Calculated properties

CsNaCdTe2 (#119) / DFT-PBEsol (remark: doubtful) / static dielectric constant: 12.2
GeSi5C6 (#146) / DFT-PBEsol / static dielectric constant: 10.8
barium dicarbide (#12) / r²SCAN+D3(BJ)-ATM / static dielectric constant: 9.7
BaPbF4 (#123) / SG4 / static dielectric constant: 39.7